According to HSE06 hybrid DFT, SnRbCsI6 (space group F-43m) (remark: doubtful: it includes the strain energy of another functional's geometry) has a mixing enthalpy with respect to Fm-3m Cs2SnI6 and Fm-3m Rb2SnI6 of 0.295 meV per atom.